GGA-PBEsol predicts that an ordered Al0.5Ga0.5P(11-20) slab in P3m1 (7.8 Å film) has an E_vac − E_VBM of 5.62 eV. WC gives a β-GaAlO3(1 0 0) slab (11.8 Å film) an E_vac − E_VBM of 7.02 eV.